Computed values

aluminum nitride AlN, complex of aluminum-site scandium and aluminum-site lithium, charge 0, spin 1, about Cs symmetry, nucleus: Sc with 5 N at 2.02 to 2.88 Å, part of the defect, 4.42 Å from the atom with the most spin | HSE06 (remark: transition-metal guests' couplings missed their lab check) | isotropic ⁴⁵Sc hyperfine coupling a: 1.42 MHz | axial ⁴⁵Sc hyperfine coupling b (A∥ = a + 2b): 1.87 MHz
aqueous-phase Si–N bond scission by H3PO4 + H3O⁺ in the SiCN model cluster Si(CH3)3-NHSiH3, reactants plus 3 explicit H2O, preformed etchant complex conc. 1 M, direct non-adduct route | ωB97M-V/C-PCM//B3LYP-D4 (remark: this method missed its lab check; ωB97M-V's Si-N barriers are far below those from measured etch rates) | Gibbs energy barrier at 25 °C (largest rise from the reactants or any minimum reached first): 28.9 kJ/mol | log10 of the Eyring rate per bond in s⁻¹ (25 °C, 1 mol/L of preassociated etchant): 7.7
N2O* → N2* + O* on Cp-precovered Ir(111) (1.9 Cp/nm²), supercell area of 1.61 nm² | harmonic transition-state theory on RPBE//rev-vdW-DF2 (remark: the layer has a lower arrangement that the search missed; counts from the reactant's rearranged layer; the top may be too high, as its layer is in a higher form than the reactant's) | log10 of the backward rate constant in s⁻¹ (300 °C, per site at unit coverages): -3.7 | log10 of the reaction probability per collision from the gas (300 °C, if the layer doesn't block it): -4.4
monoclinic HfO2, complex of an interstitial lithium atom and hafnium-site yttrium, charge +1, spin 1/2, about C1 symmetry, nucleus: O with 3 Hf at 2.03 to 2.18 Å, 2.75 Å from the atom with the most spin | PBEsol on HSE06 geometries (remark: a lower, rearranged state exists) | isotropic ¹⁷O hyperfine coupling a: -5.44 MHz | axial ¹⁷O hyperfine coupling b (A∥ = a + 2b): -10.3 MHz | net spin on the atom (in its Voronoi cell): 0.065 electrons
solid Cu(C10H12NO)2 (C10H12NO has SMILES CC(C)N=c1cccccc1[O-]), molecular crystal, space group P41212, 4 formula units per primitive cell | r2SCAN+rVV10//rev-vdW-DF2 (remark: the same calculation in rev-vdW-DF2 missed its lab check on differences between like compounds; melting and decomposition are ignored) | log10 of the vapor pressure in Pa (25 °C): -9.3 | log10 of the vapor pressure in Pa (150 °C): -1.2 | log10 of the vapor pressure in Pa (200 °C): 0.8 | log10 of the vapor pressure in Pa (250 °C): 2.4 | sublimation temperature at a vapor pressure of 1 Torr: 513 K
β-Si3N4, complex of a silicon-on-nitrogen antisite and silicon-site aluminum, charge +1, spin 1/2, on the N site with 3 Si at a mean 1.73 Å, about C1 symmetry, nucleus: Si with 4 N at 1.71 to 1.76 Å, 4.13 Å from the atom with the most spin | r2SCAN on HSE06 geometries (remark: this charge is never the stable one) | net spin on the atom (in its Voronoi cell): 0.008 electrons
3.0×10²¹ cm⁻³ V-doped SiC (polytype 4H, P63mc, Si-site dopant fraction 6.25%), periodic array of neutral dopants, site beside 4 C (quasi-cubic), at the undoped r2SCAN lattice, no spin-orbit coupling | LAK on r2SCAN geometries (remark: not checked against measurements) | calculated change in the band gap on doping (between the host-like band edges): 0.061 eV
Langmuir–Hinshelwood step cyclo[CCH(O)CH2CH2CCHCH2CH2](a) + O(a) → cyclo[CCH(O)CH2CH2CCHCHCH2](a) + OH(a) over Rh(100) | harmonic transition-state theory on rev-vdW-DF2 (remark: this method missed its lab check on barriers; a lower path, on which other bonds change too, may exist) | log10 of the forward rate constant in s⁻¹ (200 °C, per site at unit coverages): -0.9 | log10 of the forward rate constant in s⁻¹ (300 °C, per site at unit coverages): 1.5 | log10 of the forward rate constant in s⁻¹ (400 °C, per site at unit coverages): 3.2 | log10 of the backward rate constant in s⁻¹ (300 °C, per site at unit coverages): -3.4
Al4Sb3As in #215, aluminum-site sodium, alloy with ordered site occupancies | DD-RSH-CAM (remark: spin-orbit coupling matters here, and is left out) | transition level above valence band (-1/-2): 0.70 eV | transition level below conduction band (-1/-2): 0.77 eV
carbon impurity diffusion along the Σ7 [-111](321) STGB of FCC copper | PBEsol (remark: the same calculation in r2SCAN missed its lab check) | migration barrier of the interstitial C (along [-111]): 0.87 eV | migration barrier of the interstitial C (along [1-45]): 0.87 eV
gallium vacancy near the interface of HfO2 with the (0001) surface of GaN, 1.6 Å into the GaN from interface 2, the N face, (000-1), of GaN against HfO2, at a site bonded to 4 N, Fermi level at the VBM of GaN, against α-Ga | HISS (remark: one site in one model; includes a wider rearrangement of the stack; not converged with the cell's size; a hybrid's energy for a metal is a doubtful reference; not checked against measurements) | formation energy (charge +3): -1.65 eV | formation energy (charge +2): -0.51 eV | formation energy (charge +1): 1.23 eV | formation energy (charge 0): 3.39 eV | formation energy (charge -1): 6.15 eV | formation energy (charge -2): 10.13 eV
outward F diffusion at ZrSi2(021) (Si-terminated), axes c < a < b, 1.6 F atoms/nm², from its most stable site 2.58 to 5.16 Å deep to that up to 2.58 Å deep | r2SCAN+rVV10 + harmonic transition-state theory on rescaled rev-vdW-DF2 geometries and vibrations (remark: not checked against measurements; the saddle leads to a state with a displaced host atom) | log10 of the rate constant in s⁻¹ (200 °C): 8.6 | log10 of the rate constant in s⁻¹ (300 °C): 9.3 | log10 of the rate constant in s⁻¹ (400 °C): 9.9
otherwise adsorbate-free Ge(001)-(2×1), reaction F* + H* → HF(g) (recombinative desorption) at neighbouring atoms of two dimers in one row (Ge-F and Sn-H), 2.56 nm² supercell | HSE06-D3(BJ)//r2SCAN+rVV10 (remark: r2SCAN+rVV10 missed its lab check on barriers) | activation barrier: 1.44 eV | reverse barrier (from the adsorbed products): 0.83 eV
rutile GeO2, germanium-site manganese, charge 0, spin 3/2, about D2h symmetry, nucleus: Ge with 6 O at 1.87 to 1.91 Å, 3.43 Å from the atom with the most spin, mean of 4 alike | PBEsol on HSE06 geometries (remark: the isotropic part lacks core polarization) | isotropic ⁷³Ge hyperfine coupling a: -1.02 MHz | axial ⁷³Ge hyperfine coupling b (A∥ = a + 2b): -0.10 MHz
monoclinic ZrO2, oxygen-site arsenic, O site in a shell of 3 Zr, mean radius 2.09 Å, charge states +6 and +5 with net moments of 1 μB and 0 μB respectively, the +6 state being metastable | HISS (remark: it has rearranged away from the named sites; one charge is never the lowest (negative U); an unsure charge correction; such values missed their lab check) | relaxation energy (charge +6, from the geometry of charge +5): 1.24 eV | Huang Rhys factor (charge +6, from the geometry of charge +5): 28 | effective phonon energy (charge +6, along the +6/+5 configuration coordinate): 39 meV | relaxation energy (charge +5, from the geometry of charge +6): 1.47 eV | Huang Rhys factor (charge +5, from the geometry of charge +6): 33 | effective phonon energy (charge +5, along the +6/+5 configuration coordinate): 40 meV
gallium nitride GaN, complex of gallium-site zinc and gallium-site zinc, charge 0, spin 1, about Cs symmetry, nucleus: Ga with 4 N at 1.92 to 1.96 Å, 3.83 Å from the atom with the most spin | r2SCAN on HSE06 geometries (remark: probably depends on the cell's size) | quadrupole coupling eQVzz/h of ⁶⁹Ga: -10.1 MHz | net spin on the atom (in its Voronoi cell): -0.001 electrons